Simulation summary

HSE06 on r2SCAN geometries gives an In atom (bonded to 6 O; 3.73 Å from the defect) at interstitial H (charge -1; as H on metal; nearest metals Ga at 1.7 Å, Zn at 1.7 Å, In at 3.0 Å, Ga at 3.0 Å and In at 3.2 Å) in amorphous 2:2:1 indium-gallium-zinc oxide (remark: such values missed their lab check, which had only other elements; a learned potential made the glass; usually not the lowest form at this charge; includes a lasting rearrangement of the glass) a ¹¹⁵In C_Q of 204 MHz.